Calculated properties

Formula & Space group & Case & measured & Theory & Remark & Result \\
\hline
pilsenite (Bi$_4$Te$_3$) & - & - & density 8.45 g/cm³ (pilsenite) & DFT-r2SCAN & - & density 8.09 g/cm³; energy above competing phases -4 meV/atom; cohesive energy 2.47 eV/atom; states at Fermi level 0.02 per eV per atom \\
trigonal Nb$_{18}$Ti$_5$MnO$_{36}$ & P3 & - & - & r2SCAN+U & the magnetic order is undecided & largest atomic moment 3.97 μB; magnetisation 0.04 T; lead of parallel spins over the best other order 0.0 meV per magnetic atom \\
rhombohedral Mg$_4$Se$_3$S & R3m & substitutional bismuth on the selenium site & - & the study of a defect (r2SCAN+rVV10, along one configuration coordinate) & - & width of the defect's emission band at half its height, at 300 K 0.42 eV; defect's Huang-Rhys factor 17.4 \\
tetragonal Ag$_3$SbSe$_4$ (0 0 1) & I$\bar{4}$2m & - & - & r2SCAN+rVV10 & - & ionization energy 5.42 eV \\
triclinic PdZn$_{15}$O$_{16}$ ($\bar{1}$ 1 1) & P1 & - & - & DFT-r2SCAN & - & surface energy 1.09 J/m2 \\
rhombohedral BiYTe$_3$ & R3m & - & - & r2SCAN+rVV10 & - & formation energy -0.95 eV/atom \\
hexagonal GST-147 & - & - & - & a fit to the RPA's screening (on r2SCAN's bands) & - & inverse range of the screening 1.17 Å⁻¹ \\
double perovskite strontium copper tellurate (1 1 0) & - & against: InP & - & HSE06, as a correction to r2SCAN+rVV10 & about 1.0 eV more on a face of like energy & ionisation energy by HSE06 5.20 eV; electron affinity by HSE06 2.08 eV \\
Ta5Te2 & I4/mmm & - & - & r2SCAN+rVV10 & - & volume 21.2 Å³/atom \\
orthorhombic Bi$_2$Ca$_3$O (1 5 0) & Cmcm & - & - & DFT-r2SCAN & - & surface energy 0.51 J/m2 \\
tetragonal BiOS & I4/mmm & - & - & DFT-r2SCAN & - & net magnetic moment 0.00 μB/atom \\
hexagonal Al3CuEr3Si2 & P-62m & (20-21)-oriented surface & - & DFT-r2SCAN & - & surface energy 1.41 J/m2 \\
Sb2AsS2 & C2/m & - & - & DFT-HSE06 & - & computed band gap 0.65 eV \\
sudburyite (PdSb) & P63/mmc & neutral Sb vacancy & - & DFT-r2SCAN & - & change of the net moment by a vacancy 0.00 μB \\
orthorhombic ZnNi$_2$La$_2$ & Immm & - & - & DFT-r2SCAN & - & density 7.54 g/cm³; energy above competing phases 2 meV/atom; cohesive energy 4.04 eV/atom; states at Fermi level 0.77 per eV per atom \\
trigonal Sc$_{17}$Cu$_{18}$BiO$_{36}$ & P$\bar{3}$m1 & - & - & r2SCANh & - & computed band gap 3.40 eV \\